Computed values

With r2SCAN, we obtain for Hf2V3Ga (No. 166) a ρλ along the worst axis of 12.0 ×10⁻¹⁶ Ω m² and a degree of spin polarization of the current of 7 %.
Calculations on Y2Cu2Sn3 (No. 63) with r2SCAN yield a ρλ along the worst axis of 69.8 ×10⁻¹⁶ Ω m².
With r2SCAN, we obtain for ScAgGa2 (No. 62) a ρλ along the worst axis of 168 ×10⁻¹⁶ Ω m².
With r2SCAN, we obtain for Sc8PtZn2 (No. 12) a ρλ along the worst axis of 32.3 ×10⁻¹⁶ Ω m² and a degree of spin polarization of the current of -4 %.